Calculated properties

cesium sodium cadmium selenide CsNaCdSe2 (space group I-4m2) | SCAN+rVV10 | cell volume per atom: 30.1 A^3/atom
BaMgO2 (space group P4/mmm) | vdW-DF2 | cell volume per atom: 18.2 A^3/atom